Simulation summary

Task: estimate the perturbation theory (r2SCAN) result for SnGeTe₂ (space group R3m) (temperature: 300, bands: hse06, carriers: holes, doping: 19).
Answer: high-frequency dielectric constant used as input to AMSET 39.5

Task: estimate the PBEsol result for Sc₂RhIr (space group P4/mmm).
Answer: mass per unit volume 9.87 g/cm3, ΔE vs. competing phases 7 meV per atom and DOS at the Fermi level 0.29 per eV per atom

Experiment gives CaSi2 (C12, R-3m) a density of 2.5 g/cm³.
Task: estimate the optB86b-vdW result for 3R-CaSi2 (space group R-3m).
Answer: mass per unit volume 2.40 g/cm3, ΔE vs. competing phases -14 meV per atom and DOS at the Fermi level 0.24 per eV per atom

Q: What does r2SCAN+rVV10 give for Tl2ICl (space group I-4m2)?
A: The mass per unit volume is 6.96 g/cm3, the ΔE vs. competing phases is 35 meV per atom and the cohesive energy is 2.78 eV atom⁻¹.